r²SCAN predicts that Rh₅LaAs₂ (Immm) has an intraband plasma frequency of 3.49 eV, a Fermi-surface rms average of vF of 3.68 ×10⁵ m/s, a ρλ of 16.7 ×10⁻¹⁶ Ω m², a minimum plasma frequency of 2.81 eV, a maximum plasma energy ħω_p of 4.09 eV and an electrical resistivity times electron mean free path (ρ·λ) for transport along the best axis of 12.7 ×10⁻¹⁶ Ω m².
r²SCAN gives SnGaNb₆ (Amm2) an intraband plasma frequency of 2.90 eV, a Fermi-surface rms average of vF of 3.24 ×10⁵ m/s, a ρλ of 20.8 ×10⁻¹⁶ Ω m², a minimum plasma frequency of 2.29 eV, a maximum plasma energy ħω_p of 3.44 eV and an electrical resistivity times electron mean free path (ρ·λ) for transport along the best axis of 15.0 ×10⁻¹⁶ Ω m².
r²SCAN gives Ni3IrGa4 (I4/mmm) an intraband plasma frequency of 4.27 eV, a Fermi-surface rms average of vF of 4.55 ×10⁵ m/s, a ρλ of 14.3 ×10⁻¹⁶ Ω m², a minimum plasma frequency of 3.55 eV, a maximum plasma energy ħω_p of 4.59 eV and an electrical resistivity times electron mean free path (ρ·λ) for transport along the best axis of 12.4 ×10⁻¹⁶ Ω m².
r2SCAN+rVV10 gives CH₃NH₃InI₃ (Pm) an intraband plasma frequency of 2.80 eV, a Fermi-surface rms average of vF of 8.14 ×10⁵ m/s, a ρλ of 52.7 ×10⁻¹⁶ Ω m², a minimum plasma frequency of 2.09 eV, a maximum plasma energy ħω_p of 3.12 eV and an electrical resistivity times electron mean free path (ρ·λ) for transport along the best axis of 42.5 ×10⁻¹⁶ Ω m².
r²SCAN gives Ti₇As₂S₂ (Imm2) an intraband plasma frequency of 2.29 eV, a Fermi-surface rms average of vF of 2.45 ×10⁵ m/s, a ρλ of 23.7 ×10⁻¹⁶ Ω m², a minimum plasma frequency of 1.67 eV, a maximum plasma energy ħω_p of 2.67 eV and an electrical resistivity times electron mean free path (ρ·λ) for transport along the best axis of 17.7 ×10⁻¹⁶ Ω m².
r²SCAN predicts that Al₄Pt₃PdCa₂ (P4̄m2) has an intraband plasma frequency of 4.54 eV, a Fermi-surface rms average of vF of 5.83 ×10⁵ m/s, a ρλ of 14.9 ×10⁻¹⁶ Ω m², a minimum plasma frequency of 3.72 eV, a maximum plasma energy ħω_p of 4.90 eV and an electrical resistivity times electron mean free path (ρ·λ) for transport along the best axis of 12.4 ×10⁻¹⁶ Ω m².
r²SCAN gives AgCuYCa (F4̄3m) an intraband plasma frequency of 5.56 eV, a Fermi-surface rms average of vF of 5.91 ×10⁵ m/s and a ρλ of 9.96 ×10⁻¹⁶ Ω m².
r²SCAN gives SnMo₃N (Pm3̄m) an intraband plasma frequency of 4.25 eV, a Fermi-surface rms average of vF of 4.32 ×10⁵ m/s and a ρλ of 13.2 ×10⁻¹⁶ Ω m².
r²SCAN predicts that GaSc₄AsTe₂ (P2/m) has an intraband plasma frequency of 2.16 eV, a Fermi-surface rms average of vF of 3.89 ×10⁵ m/s, a ρλ of 45.3 ×10⁻¹⁶ Ω m², a minimum plasma frequency of 1.91 eV, a maximum plasma energy ħω_p of 2.40 eV and an electrical resistivity times electron mean free path (ρ·λ) for transport along the best axis of 38.6 ×10⁻¹⁶ Ω m².
r²SCAN gives Ti₅As₃ (Pnma) an intraband plasma frequency of 1.63 eV, a Fermi-surface rms average of vF of 1.49 ×10⁵ m/s, a ρλ of 30.1 ×10⁻¹⁶ Ω m², a minimum plasma frequency of 1.62 eV, a maximum plasma energy ħω_p of 1.64 eV and an electrical resistivity times electron mean free path (ρ·λ) for transport along the best axis of 28.1 ×10⁻¹⁶ Ω m².
r2SCAN+rVV10 gives Y₅Sb₄As (I4/mmm) an intraband plasma frequency of 1.87 eV, a Fermi-surface rms average of vF of 5.97 ×10⁵ m/s, a ρλ of 87.4 ×10⁻¹⁶ Ω m², a minimum plasma frequency of 1.84 eV, a maximum plasma energy ħω_p of 1.92 eV and an electrical resistivity times electron mean free path (ρ·λ) for transport along the best axis of 83.2 ×10⁻¹⁶ Ω m².
r²SCAN gives Fe₅Mn₅Si₆ (Amm2) an intraband plasma frequency of 3.15 eV, a Fermi-surface rms average of vF of 2.89 ×10⁵ m/s, a ρλ of 17.8 ×10⁻¹⁶ Ω m², a minimum plasma frequency of 2.58 eV, a maximum plasma energy ħω_p of 3.98 eV and an electrical resistivity times electron mean free path (ρ·λ) for transport along the best axis of 10.6 ×10⁻¹⁶ Ω m².
r²SCAN predicts that Ca2ZnRuO6 (C2/m) has an intraband plasma frequency of 1.25 eV, a Fermi-surface rms average of vF of 1.23 ×10⁵ m/s, a ρλ of 41.4 ×10⁻¹⁶ Ω m², a minimum plasma frequency of 1.15 eV, a maximum plasma energy ħω_p of 1.33 eV and an electrical resistivity times electron mean free path (ρ·λ) for transport along the best axis of 35.7 ×10⁻¹⁶ Ω m².
r²SCAN predicts that Ag₂MgSc (Fm3̄m) has an intraband plasma frequency of 5.58 eV, a Fermi-surface rms average of vF of 6.14 ×10⁵ m/s and a ρλ of 10.2 ×10⁻¹⁶ Ω m².
r²SCAN gives SnCuLaCa (F4̄3m) an intraband plasma frequency of 2.79 eV, a Fermi-surface rms average of vF of 4.97 ×10⁵ m/s and a ρλ of 34.3 ×10⁻¹⁶ Ω m².
r²SCAN predicts that Ga₄CaSr (Immm) has an intraband plasma frequency of 3.94 eV, a Fermi-surface rms average of vF of 6.05 ×10⁵ m/s, a ρλ of 20.5 ×10⁻¹⁶ Ω m², a minimum plasma frequency of 3.20 eV, a maximum plasma energy ħω_p of 4.32 eV and an electrical resistivity times electron mean free path (ρ·λ) for transport along the best axis of 17.4 ×10⁻¹⁶ Ω m².
r²SCAN predicts that CuPt₉Mg₂ (P4/mmm) has an intraband plasma frequency of 5.56 eV, a Fermi-surface rms average of vF of 4.46 ×10⁵ m/s, a ρλ of 7.95 ×10⁻¹⁶ Ω m², a minimum plasma frequency of 5.16 eV, a maximum plasma energy ħω_p of 5.75 eV and an electrical resistivity times electron mean free path (ρ·λ) for transport along the best axis of 7.51 ×10⁻¹⁶ Ω m².
r²SCAN predicts that CoPdAs6 (C2/m) has an intraband plasma frequency of 2.37 eV, a Fermi-surface rms average of vF of 3.27 ×10⁵ m/s, a ρλ of 31.3 ×10⁻¹⁶ Ω m², a minimum plasma frequency of 2.25 eV, a maximum plasma energy ħω_p of 2.51 eV and an electrical resistivity times electron mean free path (ρ·λ) for transport along the best axis of 27.9 ×10⁻¹⁶ Ω m².
r²SCAN gives In₂Au₃Pd (C2/m) an intraband plasma frequency of 5.70 eV, a Fermi-surface rms average of vF of 9.01 ×10⁵ m/s, a ρλ of 14.5 ×10⁻¹⁶ Ω m², a minimum plasma frequency of 4.89 eV, a maximum plasma energy ħω_p of 6.19 eV and an electrical resistivity times electron mean free path (ρ·λ) for transport along the best axis of 12.7 ×10⁻¹⁶ Ω m².
r²SCAN gives AlCr₄Nb (F4̄3m) an intraband plasma frequency of 3.87 eV, a Fermi-surface rms average of vF of 4.17 ×10⁵ m/s and a ρλ of 15.0 ×10⁻¹⁶ Ω m².
r²SCAN gives TiFe4P2 (P42/mnm) an intraband plasma frequency of 3.20 eV, a Fermi-surface rms average of vF of 2.77 ×10⁵ m/s, a ρλ of 15.5 ×10⁻¹⁶ Ω m², a minimum plasma frequency of 3.06 eV, a maximum plasma energy ħω_p of 3.46 eV and an electrical resistivity times electron mean free path (ρ·λ) for transport along the best axis of 13.8 ×10⁻¹⁶ Ω m².
r²SCAN predicts that Au₆Pd₂V (C2/m) has an intraband plasma frequency of 3.50 eV, a Fermi-surface rms average of vF of 4.54 ×10⁵ m/s, a ρλ of 20.3 ×10⁻¹⁶ Ω m², a minimum plasma frequency of 3.39 eV, a maximum plasma energy ħω_p of 3.58 eV and an electrical resistivity times electron mean free path (ρ·λ) for transport along the best axis of 19.4 ×10⁻¹⁶ Ω m².
r²SCAN gives MnCoRhZn (F-43m) an intraband plasma frequency of 3.68 eV, a Fermi-surface rms average of vF of 4.34 ×10⁵ m/s and a ρλ of 16.8 ×10⁻¹⁶ Ω m².
r²SCAN predicts that PtSbS (Pca2₁) has an intraband plasma frequency of 2.33 eV, a Fermi-surface rms average of vF of 4.38 ×10⁵ m/s, a ρλ of 43.8 ×10⁻¹⁶ Ω m², a minimum plasma frequency of 1.69 eV, a maximum plasma energy ħω_p of 3.22 eV and an electrical resistivity times electron mean free path (ρ·λ) for transport along the best axis of 26.5 ×10⁻¹⁶ Ω m².
r²SCAN gives Ti2MnIr (Fm-3m) an intraband plasma frequency of 3.15 eV, a Fermi-surface rms average of vF of 5.06 ×10⁵ m/s and a ρλ of 27.3 ×10⁻¹⁶ Ω m².
r²SCAN gives HgPtCs₂ (P3̄m1) an intraband plasma frequency of 2.85 eV, a Fermi-surface rms average of vF of 5.49 ×10⁵ m/s, a ρλ of 37.5 ×10⁻¹⁶ Ω m², a minimum plasma frequency of 1.37 eV, a maximum plasma energy ħω_p of 4.54 eV and an electrical resistivity times electron mean free path (ρ·λ) for transport along the best axis of 16.0 ×10⁻¹⁶ Ω m².
r²SCAN predicts that Ni₄MgLa₂Si₃ (P4̄m2) has an intraband plasma frequency of 3.75 eV, a Fermi-surface rms average of vF of 4.17 ×10⁵ m/s, a ρλ of 15.3 ×10⁻¹⁶ Ω m², a minimum plasma frequency of 2.59 eV, a maximum plasma energy ħω_p of 4.21 eV and an electrical resistivity times electron mean free path (ρ·λ) for transport along the best axis of 12.3 ×10⁻¹⁶ Ω m².
r²SCAN predicts that In₃RhMgCa (Pmma) has an intraband plasma frequency of 3.81 eV, a Fermi-surface rms average of vF of 5.78 ×10⁵ m/s, a ρλ of 20.9 ×10⁻¹⁶ Ω m², a minimum plasma frequency of 3.12 eV, a maximum plasma energy ħω_p of 4.79 eV and an electrical resistivity times electron mean free path (ρ·λ) for transport along the best axis of 13.3 ×10⁻¹⁶ Ω m².
r²SCAN predicts that LaSiAs3 (Pbca) has an intraband plasma frequency of 3.91 eV, a Fermi-surface rms average of vF of 7.61 ×10⁵ m/s, a ρλ of 30.4 ×10⁻¹⁶ Ω m², a minimum plasma frequency of 0.71 eV, a maximum plasma energy ħω_p of 4.78 eV and an electrical resistivity times electron mean free path (ρ·λ) for transport along the best axis of 20.6 ×10⁻¹⁶ Ω m².
r²SCAN gives TaFe2Rh (P4/mmm) an intraband plasma frequency of 4.41 eV, a Fermi-surface rms average of vF of 4.21 ×10⁵ m/s, a ρλ of 12.4 ×10⁻¹⁶ Ω m², a minimum plasma frequency of 4.37 eV, a maximum plasma energy ħω_p of 4.49 eV and an electrical resistivity times electron mean free path (ρ·λ) for transport along the best axis of 11.1 ×10⁻¹⁶ Ω m².
r2SCAN+rVV10 gives Y₆C₂O (C2/m) an intraband plasma frequency of 2.46 eV, a Fermi-surface rms average of vF of 3.05 ×10⁵ m/s, a ρλ of 25.9 ×10⁻¹⁶ Ω m², a minimum plasma frequency of 1.38 eV, a maximum plasma energy ħω_p of 3.18 eV and an electrical resistivity times electron mean free path (ρ·λ) for transport along the best axis of 15.9 ×10⁻¹⁶ Ω m².
r²SCAN gives HfS (P63/mmc) an intraband plasma frequency of 3.88 eV, a Fermi-surface rms average of vF of 5.32 ×10⁵ m/s, a ρλ of 21.1 ×10⁻¹⁶ Ω m², a minimum plasma frequency of 3.88 eV, a maximum plasma energy ħω_p of 3.90 eV and an electrical resistivity times electron mean free path (ρ·λ) for transport along the best axis of 20.3 ×10⁻¹⁶ Ω m².